Simulation summary

Task: estimate the GGA-PBEsol result for N5NbTi2Zr2 (C2/m).
Answer: formation energy per atom -1.79 eV per atom

Q: What does GGA-PBE give for Si_N in NNb (I41md) (site fraction 1/18)?
A: The substitution energy is 4.83 eV.

Q: What does DFT-LDA give for F2I2KY (R3m)?
A: The atomic volume is 25.2 A^3/atom.

Q: What does r2SCAN meta-GGA give for the (0001) hcp Cu surface (P63/mmc) (6.3 Å thick film)?
A: The WF is 4.76 eV.
As measured, Cu (fcc, Fm-3m) has a work function of 4.65 eV (polycrystal, photoelectric).

Q: What does r2SCAN meta-GGA give for Br substituting for Te in NiAs-type CrTe (P63/mmc) (8.33% Br)?
A: The DOS near E_F (about ±0.4 eV) is 0.402 states/eV per atom, the near-E_F spin polarization is 98.35 %, the net spin magnetic moment per cell is 49 μB and the largest local spin magnetic moment μ_spin is 3.924 μB.

Q: What does GGA-PBEsol give for the (010) GeNi2Si surface (P21/m) (5.1 Å thick film) (remark: doubtful: it includes the strain energy of another functional's geometry)?
A: The surface energy per unit area is 1.97 J/m2.

Task: estimate the GGA-PBEsol result for Zr_La in Cu2LaSb4Y (P4mm) (site fraction 1/4).
Answer: substitution energy 1.67 eV

Task: estimate the r2SCAN meta-GGA result for the (010) surface of ScMnNi2P2 (Pmc21) (13.7 Å film).
Answer: net spin moment 0.61 μB per atom

Q: What does GGA-PBEsol give for As substituting for Sn in SnGe4Si (P1) (1 in 6)?
A: The a-axis length is 6.651 angstrom, the lattice constant b is 7.055 angstrom, the unit cell dimension c is 7.052 angstrom, the average of the 4 shortest interatomic distances from the doping site is 2.551 angstrom and the per-atom volume change ΔV/V_0 is -0.548 %.

Q: What does GGA-PBE give for the (100) Al3AuLa surface (I4mm) (6.6 Å thick film)?
A: The average nearest-neighbor distance is 2.725 angstrom, the separation of the film's two opposite outermost atomic planes is 4.665 angstrom and the minimum interatomic distance is 2.482 angstrom.

Task: estimate the DFT-LDA result for Ga3BP3Sb (P3m1).
Answer: DOS near E_F (about ±0.4 eV) 0.128 states/eV per atom

Q: What does PET-OMat-S (machine-learned potential) give for S_P in In4N3P (P-43m) (site fraction 1/4)?
A: The substitution energy is -1.18 eV.

Task: estimate the GGA-PBEsol result for the (101) As2CaCo2 surface (I4/mmm) (7.4 Å thick film).
Answer: surface energy per unit area 1.18 J/m2

Task: estimate the GGA-PBEsol result for the (100) ThCr2Si2-type Co2ScSi2 surface (7.5 Å thick film).
Answer: WF 4.53 eV

Q: What does optB88-vdW give for the (001) rock-salt HfN surface (Fm-3m) (6.8 Å thick film) (remark: doubtful: it includes the strain energy of another functional's geometry)?
A: The surface energy per unit area is 1.84 J/m2.

Q: What does GGA-PBE give for the (11-20) AlCNb2 MAX phase surface (4.7 Å thick film)?
A: The surface energy per unit area is 2.51 J/m2.